{"formula": "Hg3ZnSe3Te", "sg": "Pm", "xc": "r2SCAN", "ΔH_f [eV per atom]": -0.4}
{"formula": "La2Ag", "sg": "I4/mmm", "xc": "PBEsol", "ΔH_f [eV per atom]": -0.1}
{"formula": "Co2HfSi2", "sg": "I4/mmm", "xc": "PET-OMat-S (machine-learned potential)", "ΔH_f [eV per atom]": -0.8}
{"formula": "In3Ru", "sg": "P4_2/mnm", "xc": "optB88-vdW", "remark": "doubtful: it includes the strain energy of another functional's geometry", "ΔH_f [eV per atom]": -0.1}